With B2GP-PLYP-D3(BJ)//ωB97X-D3(BJ), we obtain for gaseous Rh(NMe2)3 (name: tris(dimethylamido)rhodium) (remark: not checked against measurements) a VIE of 6.59 eV, an adiabatic electron affinity E_ea of 0.22 eV and a vertical detachment energy of the anion of 1.62 eV. With B2GP-PLYP-D3(BJ)//ωB97X-D3(BJ), we obtain for gaseous AlCl2Br (name: bromodichloroaluminium) a VIE of 11.31 eV and an adiabatic IP of 10.86 eV. With CCSD(T)//ωB97X-D3(BJ), we obtain for gaseous GeO (name: germanium monoxide) a VIE of 11.24 eV. With PBE0-D3(BJ)//ωB97X-D3(BJ), we obtain for gaseous NbO(OMe)2 (name: dimethoxooxoniobium) (remark: not checked against measurements) a VIE of 7.42 eV, an adiabatic IP of 7.09 eV, a vertical first electron affinity of 0.59 eV, an adiabatic electron affinity E_ea of 0.73 eV and a vertical detachment energy of the anion of 0.80 eV. With CCSD(T)//ωB97X-D3(BJ), we obtain for gaseous RhCl(CO)2 (name: dicarbonylchlororhodium) (remark: not checked against measurements) a VIE of 9.64 eV, an adiabatic IP of 9.42 eV, a vertical first electron affinity of 1.79 eV, an adiabatic electron affinity E_ea of 2.30 eV and a vertical detachment energy of the anion of 2.78 eV. With r2SCAN-D4//ωB97X-D3(BJ), we obtain for gaseous RuCp2 (name: bis(cyclopentadienyl)ruthenium) a VIE of 7.34 eV. With ωB97M-V//ωB97X-D3(BJ), we obtain for gaseous RuH(CO)4 (name: tetracarbonylhydridoruthenium) (remark: not checked against measurements) a VIE of 7.67 eV, an adiabatic IP of 6.77 eV, a vertical first electron affinity of 1.84 eV, an adiabatic electron affinity E_ea of 2.41 eV and a vertical detachment energy of the anion of 3.33 eV. Calculations on gaseous GeH2 (name: germylene) with PBE0-D3(BJ)//ωB97X-D3(BJ) yield a VIE of 9.42 eV. Calculations on gaseous MoCp2Cl2 (name: dichlorobis(cyclopentadienyl)molybdenum) with r2SCAN-D4//ωB97X-D3(BJ) (remark: not checked against measurements) yield a VIE of 6.70 eV, an adiabatic IP of 6.42 eV, a vertical first electron affinity of 0.36 eV, an adiabatic electron affinity for forming the anion as weakly bound fragments of 1.56 eV and a VDE of the anionic complex of weakly interacting fragments of 3.06 eV. With ωB97M-V//ωB97X-D3(BJ), we obtain for gaseous MoO2MeCl (name: chloro(methyl)dioxomolybdenum) (remark: not checked against measurements) a VIE of 11.48 eV, an ionization energy (adiabatic, cation rearranged) of 9.28 eV, a vertical first electron affinity of 1.65 eV, an adiabatic electron affinity E_ea of 2.29 eV and a vertical detachment energy of the anion of 2.77 eV. With r2SCAN-D4//ωB97X-D3(BJ), we obtain for gaseous FeF(CO)2 (name: dicarbonylfluoroiron) (remark: not checked against measurements; a ground state's spin is unsure) a VIE of 8.51 eV, an adiabatic IP of 8.18 eV, a vertical first electron affinity of 1.77 eV and an adiabatic electron affinity E_ea of 2.32 eV. With B2GP-PLYP-D3(BJ)//ωB97X-D3(BJ), we obtain for gaseous Hf(NH2)2 (name: diamidohafnium) (remark: not checked against measurements; the spin-orbit correction may lower a closed shell slightly too much) a VIE of 6.50 eV and an adiabatic IP of 6.26 eV.